solution-phase equilibrium [Mg(C$_{2}$HO$_{4}$)(H$_{2}$O)$_{4}$]⁺ ⇄ [Mg(C$_{2}$O$_{4}$)(H$_{2}$O)$_{4}$] + H⁺ (solvent: water), ligand, in any protonation state: oxalate by LC-ωPBE-D3(BJ)/SMD//B3LYP-D4 with no outer waters and a literature proton hydration energy (remark: the same calculation in ωB97M-V/SMD missed its lab check; the method's mean absolute error on like measurements is 4.1 log units) => pK_a at 25 °C 1.4
acid dissociation [Hg(C$_{2}$H$_{8}$N$_{2}$)(H$_{2}$O)$_{3}$]²⁺ ⇌ [Hg(C$_{2}$H$_{8}$N$_{2}$)(OH)(H$_{2}$O)]⁺ + H$_{2}$O + H⁺ in water, ligand, in any protonation state: ethylenediamine by PBE0-D3(BJ)/SMD//B3LYP-D4 with no outer waters and a literature proton hydration energy (remark: the same calculation in ωB97M-V/SMD missed its lab check; the method's mean absolute error on like measurements is 4.1 log units) => pK_a at 25 °C 0.8
solution-phase equilibrium [Ru(H$_{2}$PO$_{4}$)$_{2}$(H$_{2}$O)$_{4}$]⁺ ⇄ [Ru(H$_{2}$PO$_{4}$)$_{2}$(OH)(H$_{2}$O)$_{3}$] + H⁺ (solvent: water), ligand, in any protonation state: phosphate by ωB97M-V/C-PCM//B3LYP-D4 with no outer waters and a literature proton hydration energy (remark: the same calculation in ωB97M-V/SMD missed its lab check) => pK_a at 25 °C -2.6
[B(C$_{4}$H$_{4}$O$_{6}$)(OH)](aq) + H$_{2}$O ⇌ [B(C$_{4}$H$_{4}$O$_{6}$)(OH)$_{2}$]⁻(aq) + H⁺(aq), ligand, in any protonation state: L-tartrate by DLPNO-CCSD(T)/CBS//B3LYP-D4 plus ωB97M-V/SMD solvation with no outer waters and a literature proton hydration energy (remark: the same calculation in ωB97M-V/SMD missed its lab check; the method's mean absolute error on like measurements is 4.4 log units) => pK_a at 25 °C 1.8
solution-phase equilibrium [Mg(C$_{2}$H$_{4}$NO$_{2}$)(H$_{2}$O)$_{4}$]⁺ ⇄ [Mg(C$_{2}$H$_{4}$NO$_{2}$)(OH)(H$_{2}$O)$_{3}$] + H⁺ (solvent: water), ligand, in any protonation state: glycinate by ωB97M-V/C-PCM//B3LYP-D4 with no outer waters and a literature proton hydration energy (remark: the same calculation in ωB97M-V/SMD missed its lab check) => pK_a at 25 °C 12.4
formation of [AsO$_{3}$(H$_{3}$SiO$_{4}$)]²⁻(aq) and H⁺(aq) from [AsO$_{2}$(H$_{3}$SiO$_{4}$)(OH)]⁻(aq), ligand, in any protonation state: silicate by r2SCAN-D4/SMD//B3LYP-D4 with no outer waters and a literature proton hydration energy (remark: the same calculation in ωB97M-V/SMD missed its lab check; the method's mean absolute error on like measurements is 4.0 log units) => pK_a at 25 °C 11.9
formation of [Cu(C$_{10}$H$_{12}$N$_{2}$O$_{8}$)]²⁻(aq) and H⁺(aq) from [Cu(C$_{10}$H$_{13}$N$_{2}$O$_{8}$)]⁻(aq), ligand, in any protonation state: ethylenediaminetetraacetate by PBE0-D3(BJ)/SMD//B3LYP-D4 with no outer waters and a literature proton hydration energy (remark: the same calculation in ωB97M-V/SMD missed its lab check; the method's mean absolute error on like measurements is 4.1 log units) => pK_a at 25 °C 5.2
solution-phase equilibrium [Au(NH$_{2}$OH)(H$_{2}$O)]⁺ ⇄ [Au(NH$_{2}$OH)(OH)] + H⁺ (solvent: water), ligand, in any protonation state: hydroxylamine by DLPNO-CCSD(T)/CBS//B3LYP-D4 plus ωB97M-V/SMD solvation with no outer waters and a literature proton hydration energy (remark: the same calculation in ωB97M-V/SMD missed its lab check; the method's mean absolute error on like measurements is 4.4 log units) => pK_a at 25 °C 2.7
H⁺ release from aqueous [Y(C$_{2}$O$_{4}$)(H$_{2}$O)$_{7}$]⁺ with elimination of H$_{2}$O to form dissolved [Y(C$_{2}$O$_{4}$)(OH)(H$_{2}$O)$_{5}$], ligand, in any protonation state: oxalate by ωB97M-V/SMD//B3LYP-D4 with 12 explicit outer waters (remark: this method missed its lab check; the method's mean absolute error on like measurements is 1.6 log units) => pK_a at 25 °C 7.6, standard reaction Gibbs energy at 25 °C 43.1 kJ mol⁻¹
solution-phase equilibrium [Ca(C$_{2}$HO$_{4}$)(H$_{2}$O)$_{6}$]⁺ ⇄ [Ca(C$_{2}$O$_{4}$)(H$_{2}$O)$_{6}$] + H⁺ (solvent: water), ligand, in any protonation state: oxalate by ωB97M-V/C-PCM//B3LYP-D4 with no outer waters and a literature proton hydration energy (remark: the same calculation in ωB97M-V/SMD missed its lab check) => pK_a at 25 °C 4.3
solution-phase equilibrium [Sn(CH$_{3}$N$_{5}$)(OH)(H$_{2}$O)$_{2}$]⁺ ⇄ [Sn(CH$_{2}$N$_{5}$)(OH)(H$_{2}$O)$_{2}$] + H⁺ (solvent: water), ligand, in any protonation state: 5-aminotetrazolate by LC-ωPBE-D3(BJ)/SMD//B3LYP-D4 with no outer waters and a literature proton hydration energy (remark: the same calculation in ωB97M-V/SMD missed its lab check; the method's mean absolute error on like measurements is 4.1 log units) => pK_a at 25 °C 8.0
acid dissociation [Hf(HPO$_{4}$)(H$_{2}$O)$_{6}$]²⁺ ⇌ [Hf(HPO$_{4}$)(OH)(H$_{2}$O)$_{4}$]⁺ + H$_{2}$O + H⁺ in water, ligand, in any protonation state: phosphate by r2SCAN-D4/SMD//B3LYP-D4 with no outer waters and a literature proton hydration energy (remark: the same calculation in ωB97M-V/SMD missed its lab check; the method's mean absolute error on like measurements is 4.0 log units) => pK_a at 25 °C -3.8
the aqueous equilibrium [Ca(C6H4O2)(H2O)6] ⇌ [Ca(C6H4O2)(OH)(H2O)5]⁻ + H⁺, ligand, in any protonation state: catecholate by ωB97M-V/SMD//B3LYP-D4 with no outer waters and a literature proton hydration energy (remark: this method missed its lab check; the method's mean absolute error on like measurements is 4.1 log units) => pK_a at 25 °C 15.4, standard reaction Gibbs energy at 25 °C 87.7 kJ mol⁻¹
proton dissociation step [Au(C$_{2}$H$_{3}$N$_{3}$)(H$_{2}$O)$_{3}$]^3+ <=> [Au(C$_{2}$H$_{3}$N$_{3}$)(OH)(H$_{2}$O)$_{2}$]^2+ + H^+ in water, ligand, in any protonation state: 1,2,4-triazole by r2SCAN-D4/SMD//B3LYP-D4 with 12 explicit outer waters (remark: the same calculation in ωB97M-V/SMD missed its lab check; the method's mean absolute error on like measurements is 2.6 log units) => pK_a at 25 °C -2.9
conversion of aqueous [La(HSO$_{4}$)(H$_{2}$O)$_{7}$]²⁺ and H$_{2}$O into [La(SO$_{4}$)(H$_{2}$O)$_{8}$]⁺ and H⁺, ligand, in any protonation state: sulfate by ωB97M-V/C-PCM//B3LYP-D4 with no outer waters and a literature proton hydration energy (remark: the same calculation in ωB97M-V/SMD missed its lab check) => pK_a at 25 °C -7.8
solution-phase equilibrium [Ba(C$_{3}$H$_{3}$O$_{4}$)(H$_{2}$O)$_{8}$]⁺ ⇄ [Ba(C$_{3}$H$_{2}$O$_{4}$)(H$_{2}$O)$_{8}$] + H⁺ (solvent: water), ligand, in any protonation state: malonate by r2SCAN-D4/SMD//B3LYP-D4 with no outer waters and a literature proton hydration energy (remark: the same calculation in ωB97M-V/SMD missed its lab check; the method's mean absolute error on like measurements is 4.0 log units) => pK_a at 25 °C 8.0
H⁺ release from aqueous [Ce(C$_{2}$H$_{6}$O$_{7}$P$_{2}$)(OH)(H$_{2}$O)$_{5}$]⁺ with elimination of H$_{2}$O to form dissolved [Ce(C$_{2}$H$_{5}$O$_{7}$P$_{2}$)(OH)(H$_{2}$O)$_{4}$], ligand, in any protonation state: 1-hydroxyethane-1,1-diphosphonate by PBE0-D3(BJ)/SMD//B3LYP-D4 with 12 explicit outer waters (remark: the same calculation in ωB97M-V/SMD missed its lab check; the method's mean absolute error on like measurements is 2.2 log units) => pK_a at 25 °C -3.5
acid ionization [Pb(C$_{2}$O$_{4}$)(H$_{2}$O)$_{2}$](aq) ⇌ H⁺(aq) + [Pb(C$_{2}$O$_{4}$)(OH)(H$_{2}$O)]⁻(aq), ligand, in any protonation state: oxalate by PBE0-D3(BJ)/SMD//B3LYP-D4 with no outer waters and a literature proton hydration energy (remark: the same calculation in ωB97M-V/SMD missed its lab check; the method's mean absolute error on like measurements is 4.1 log units) => pK_a at 25 °C 11.7
the aqueous equilibrium [Bi(NO3)(H2O)7]²⁺ ⇌ [Bi(NO3)(OH)(H2O)5]⁺ + H2O + H⁺, ligand, in any protonation state: nitrate by PBE0-D3(BJ)/SMD//B3LYP-D4 with no outer waters and a literature proton hydration energy (remark: the same calculation in ωB97M-V/SMD missed its lab check; the method's mean absolute error on like measurements is 4.1 log units) => pK_a at 25 °C 0.7
acid–base equilibrium [Ce(C$_{2}$H$_{7}$O$_{7}$P$_{2}$)(H$_{2}$O)$_{6}$]²⁺ ⇌ H⁺ + [Ce(C$_{2}$H$_{6}$O$_{7}$P$_{2}$)(H$_{2}$O)$_{6}$]⁺ in aqueous medium, ligand, in any protonation state: 1-hydroxyethane-1,1-diphosphonate by ωB97M-V/SMD//B3LYP-D4 with no outer waters and a literature proton hydration energy (remark: this method missed its lab check; the method's mean absolute error on like measurements is 4.1 log units) => pK_a at 25 °C -2.7, standard reaction Gibbs energy at 25 °C -15.7 kJ mol⁻¹